Crystal  Symmetry  Functional  E_form [eV per atom]
K1 S1 Se1 Y1  R3m  r2SCAN+rVV10  -2.13
Cs1 Np1 Se3 Sn1  P2₁/m  r2SCAN+rVV10  -1.34
Ni2 Si2 Y3  Immm  r2SCAN  -0.73
Ag6 Cl1 Gd1 O8  Fm-3m  r2SCAN  -0.79
Cu2 F4 Hg1  C2/c  r2SCAN  -1.50
Cu1 P3 Pt4 Sr2  P-4m2  r2SCAN  -0.85
Cl6 Fr2 Sn1  Fm-3m  r2SCAN+rVV10  -1.85
Ba3 Hf2 O9 V1  C2/m  r2SCAN+U  -3.45
Ba6 In1 Ni2  Immm  r2SCAN  -0.08
In2 Nb1  P4/mmm  r2SCAN  -0.09
Ca1 In4 Mn1 S8  R3m  r2SCAN  -1.00
beta-Cu₅O₂(SeO₃)₂Cl₂  -  r2SCAN+U  -0.86